Simulation summary

Formula; Space group; Functional; Static dielectric constant
orthorhombic Ta₂Pt₃S₈; Pbam, No. 55; DFT-r2SCAN; 12.5
Rb2Na2IrO4; P21/c; r2SCAN and HSE06; 8.2
Ba4BiPO; I4mm; r2SCAN and r2SCAN+rVV10; 32.8
AuAlTe2; Ibam; r2SCAN and r2SCAN+rVV10; 9.7